First-principles data

| formula | symmetry | method | result |
|---|---|---|---|
| epsilon-Hf<sub>3</sub>N<sub>2</sub> | - | r2SCAN | ρ<sub>ph</sub>(300 K) along the most conductive axis 20.24 μΩ-cm |
| BaPd<sub>2</sub>In | Pmmn, orthorhombic | PBEsol | ρ<sub>ph</sub>(300 K) along the most conductive axis 8.70 μΩ-cm; ratio of the largest to the smallest principal resistivity 5.48; phonon contribution to the electrical resistivity at 77 K (Ziman formula) 3.08 μΩ-cm; temperature coefficient of the phonon-limited resistivity at room temperature 0.343 % per K; Drude scattering time τ at room temperature 18.8 fs; Drude plasma frequency ω<sub>p</sub> from PBEsol 4.24 eV |
| HfZrC2 | P4/mmm | r2SCAN | ρ<sub>ph</sub>(300 K) along the most conductive axis 15.78 μΩ-cm |
| Th5Rh2 | C2/c | PBEsol | ρ<sub>ph</sub>(300 K) along the most conductive axis 94.74 μΩ-cm; ratio of the largest to the smallest principal resistivity 1.37; phonon contribution to the electrical resistivity at 77 K (Ziman formula) 25.46 μΩ-cm; temperature coefficient of the phonon-limited resistivity at room temperature 0.340 % per K; Drude scattering time τ at room temperature 5.3 fs; Drude plasma frequency ω<sub>p</sub> from PBEsol 2.83 eV |